{"formula": "hafnium tungsten oxide (HfWO5)", "sg": "Pm", "xc": "r²SCAN", "electron band mass [m_0]": 0.74}
{"formula": "AlInSc2O6", "sg": "Cm", "xc": "PBE", "remark": "doubtful: it includes the strain energy of another functional's geometry", "formation enthalpy [eV/atom]": -2.78}